Computed values

[DFT-PBEsol] Ni₇Fe₂Mn₅ (P4/mmm): density of states within about 0.4 eV of the Fermi level = 0.941 states/eV per atom, spin polarisation near the Fermi level = -45.85 %, largest spin moment on one atom = 3.442 μB
[DFT-PBEsol] TiSb₄ (Ibam): density of states within about 0.4 eV of the Fermi level = 0.564 states/eV per atom